α-gallium nitride, Hg atom occupying a Ga lattice site, charge +1, spin 1, about Cs symmetry, nucleus: N with 3 Ga at 1.91 to 1.95 Å and 1 Hg at 2.12 Å, 3.57 Å from the atom with the most spin, mean of 2 alike by HSE -> principal ¹⁴N hyperfine value (smallest in size) -0.66 MHz, principal ¹⁴N hyperfine value (middle in size) -2.68 MHz, principal ¹⁴N hyperfine value (largest in size) 8.95 MHz, core-polarization part of the isotropic ¹⁴N hyperfine coupling -4.38 MHz
β-Si3N4 (space group P63/m), Cd on Si's site, charge 0, spin 1, about Cs symmetry, nucleus: N with 3 Si at 1.72 to 1.73 Å, 4.8 Å from the atom with the most spin, mean of 2 alike by HSE -> principal ¹⁴N hyperfine value (smallest in size) 0.05 MHz, principal ¹⁴N hyperfine value (middle in size) 0.09 MHz, principal ¹⁴N hyperfine value (largest in size) 5.01 MHz, core-polarization part of the isotropic ¹⁴N hyperfine coupling -1.55 MHz
2H-aluminum nitride, N vacancy adjacent to a Mg atom occupying an Al lattice site, charge -1, spin 1/2, about Cs symmetry, nucleus: N with 4 Al at 1.88 to 1.90 Å, 1.9 Å from the atom with the most spin by HSE -> principal ¹⁴N hyperfine value (smallest in size) 23.1 MHz, principal ¹⁴N hyperfine value (middle in size) 23.4 MHz, principal ¹⁴N hyperfine value (largest in size) 30.3 MHz, core-polarization part of the isotropic ¹⁴N hyperfine coupling -1.78 MHz